Calculated properties

Task: estimate the r²SCAN+rVV10 result for C1 N3 P1 in No. 19.
Answer: density 2.67 g/cm³, energy above competing phases 87 meV/atom and cohesive energy 5.30 eV/atom

Task: estimate the r²SCAN+U result for Fe3 O4 in No. 9.
Answer: density 5.08 g/cm³ and energy above competing phases 50 meV/atom
When Fe3 O4 (magnetite, inverse spinel, Fd-3m) is measured, the density is 5.18 g/cm³.

Task: estimate the r2SCAN meta-GGA result for GaHf3N5 in Cmcm.
Answer: density 10.98 g/cm³, energy above competing phases 141 meV/atom and cohesive energy 6.56 eV/atom

Task: estimate the rVV10 result for tetradymite-type Sb2Te2S.
Answer: density 5.66 g/cm³, energy above competing phases -6 meV/atom and states at Fermi level 0.00 per eV per atom

Q: What does r2SCAN meta-GGA give for Ga1 Hf1 N4 Ta1 in No. 76?
A: The density is 9.53 g/cm³ and the cohesive energy is 6.38 eV/atom.

Task: estimate the r2SCAN meta-GGA result for Al5 Be20 Mn3 Ni2 in No. 160.
Answer: density 3.48 g/cm³, energy above competing phases 45 meV/atom, cohesive energy 3.97 eV/atom and states at Fermi level 0.25 per eV per atom

Task: estimate the r²SCAN+rVV10 result for S7 Ti1 W1 Zr1 in No. 6.
Answer: density 4.56 g/cm³, energy above competing phases 63 meV/atom, cohesive energy 5.33 eV/atom and states at Fermi level 0.08 per eV per atom

Q: What does r2SCAN meta-GGA give for C1 Th1 in No. 194?
A: The density is 10.88 g/cm³, the cohesive energy is 7.12 eV/atom and the states at Fermi level is 0.475 per eV per atom.
In experiments on C1 Th1 (Fm-3m), the cohesive energy is 1435 kJ/mol, or 7.436 eV per atom (heats of formation). In experiments on C1 Th1 (cubic, Fm-3m), the density is 10.67 g/cm³ (theoretical).

Q: What does r²SCAN+rVV10 give for Ni3 Ru1 Sb3 in No. 4?
A: The density is 9.42 g/cm³, the energy above competing phases is 54 meV/atom, the cohesive energy is 4.44 eV/atom and the states at Fermi level is 0.49 per eV per atom.

Q: What does r2SCAN meta-GGA give for Mg1 Si5 in No. 11?
A: The density is 2.36 g/cm³, the energy above competing phases is 130 meV/atom, the cohesive energy is 4.10 eV/atom and the states at Fermi level is 0.10 per eV per atom.

Task: estimate the r2SCAN meta-GGA result for Au5 La3 Si2 in No. 12 (without spin polarization).
Answer: density 10.44 g/cm³, cohesive energy 4.65 eV/atom and states at Fermi level 0.661 per eV per atom

Q: What does r2SCAN meta-GGA give for Fe1 Si1 W1 in No. 62 (without spin polarization)?
A: The density is 11.96 g/cm³, the cohesive energy is 5.93 eV/atom and the states at Fermi level is 0.287 per eV per atom.

Q: What does r2SCAN meta-GGA give for BeO in Fdd2?
A: The density is 2.65 g/cm³ and the cohesive energy is 6.04 eV/atom.
In experiments on BeO (P63mc), the cohesive energy is 1183.1 kJ/mol, or 6.131 eV per atom (298.15 K, enthalpy of atomisation at 298 K). In experiments on BeO (wurtzite, P63mc), the density is 3.03 g/cm³.

Q: What does r2SCAN meta-GGA give for Al2 Ca1 S6 Ta1 in No. 2?
A: The density is 3.65 g/cm³, the energy above competing phases is 113 meV/atom and the cohesive energy is 4.89 eV/atom.

Q: What does r2SCAN meta-GGA give for Ga3 Mg4 Mn3 in No. 204?
A: The density is 4.44 g/cm³, the energy above competing phases is 84 meV/atom, the cohesive energy is 2.59 eV/atom and the states at Fermi level is 0.45 per eV per atom.

Task: estimate the r2SCAN meta-GGA result for H6 Sr1 Ti2 in No. 194.
Answer: density 3.66 g/cm³, energy above competing phases 70 meV/atom, cohesive energy 3.31 eV/atom and states at Fermi level 0.05 per eV per atom

Task: estimate the r²SCAN+rVV10 result for Al4 As4 Ca1 Cd7 S8 in No. 160.
Answer: density 4.22 g/cm³, energy above competing phases 39 meV/atom and cohesive energy 3.48 eV/atom

Q: What does r2SCAN meta-GGA give for GeMoO4 in Cc?
A: The density is 6.32 g/cm³, the energy above competing phases is 21 meV/atom and the cohesive energy is 5.42 eV/atom.

Task: estimate the r2SCAN meta-GGA result for Ca1 Mg1 O5 Rh2 in No. 11.
Answer: density 6.09 g/cm³, energy above competing phases 47 meV/atom and cohesive energy 5.12 eV/atom

Q: What does r²SCAN+rVV10 give for Al1 Cu4 P2 in No. 8?
A: The density is 5.55 g/cm³, the cohesive energy is 3.99 eV/atom and the states at Fermi level is 0.213 per eV per atom.

Task: estimate the r2SCAN meta-GGA result for O1 Se4 Sn1 Sr3 in No. 29.
Answer: density 4.89 g/cm³, energy above competing phases 21 meV/atom and cohesive energy 4.35 eV/atom

Task: estimate the r²SCAN+rVV10 result for Mg2WSe4 in C2/m.
Answer: density 5.93 g/cm³, energy above competing phases 294 meV/atom and cohesive energy 4.07 eV/atom

Task: estimate the r²SCAN+rVV10 result for Co3 In3 P4 in No. 31.
Answer: density 6.59 g/cm³, energy above competing phases 53 meV/atom, cohesive energy 4.04 eV/atom and states at Fermi level 0.34 per eV per atom

Q: What does r²SCAN+U give for O5 W2 in No. 10?
A: The density is 7.89 g/cm³ and the states at Fermi level is 0.134 per eV per atom.

Task: estimate the r2SCAN meta-GGA result for Hf2Ni3Cu4Cd2Zn in P63mc.
Answer: density 10.70 g/cm³, energy above competing phases 13 meV/atom, cohesive energy 4.07 eV/atom and states at Fermi level 0.34 per eV per atom

Q: What does r2SCAN meta-GGA give for Cr1 Cs1 Fe1 Li1 O9 V2 in No. 11?
A: The density is 3.65 g/cm³, the energy above competing phases is 18 meV/atom and the cohesive energy is 5.40 eV/atom.

Task: estimate the r2SCAN meta-GGA result for Mo1 O6 Zn3 in No. 143.
Answer: density 3.70 g/cm³, energy above competing phases 53 meV/atom and cohesive energy 4.50 eV/atom

Q: What does r2SCAN meta-GGA give for Zr3Al in P42/n (no spin)?
A: The density is 5.69 g/cm³, the cohesive energy is 5.37 eV/atom and the states at Fermi level is 1.241 per eV per atom.
Measurements on Zr3Al (Pm-3m) find a density of 5.971 g/cm³ (X-ray density).

Task: estimate the r²SCAN+rVV10 result for Bi1 Po2 Sb1 Te1 in No. 11.
Answer: density 8.28 g/cm³, energy above competing phases -13 meV/atom, cohesive energy 2.68 eV/atom and states at Fermi level 0.00 per eV per atom

Task: estimate the r2SCAN meta-GGA result for Cu1 Dy1 Ge3 in No. 65.
Answer: density 7.93 g/cm³, energy above competing phases 88 meV/atom and states at Fermi level 0.22 per eV per atom

Q: What does r2SCAN meta-GGA give for K2MgNbTe4 in I-42m?
A: The density is 4.23 g/cm³, the cohesive energy is 3.23 eV/atom and the states at Fermi level is 0.352 per eV per atom.

Task: estimate the r²SCAN+rVV10 result for BiSc2F3 in P63/mmc.
Answer: density 5.88 g/cm³, energy above competing phases 239 meV/atom, cohesive energy 5.18 eV/atom and states at Fermi level 0.21 per eV per atom